Calculations on Ca₂H₂BrI (space group P4mm) with DFT-HSE06 yield a volume of 23.5 Å³/atom.

Calculations on TaPtSe₃Te (space group Cm) (-2.4% biaxial strain in the (100) plane) with HSE06+D3(BJ) yield a volume of 21.1 Å³/atom.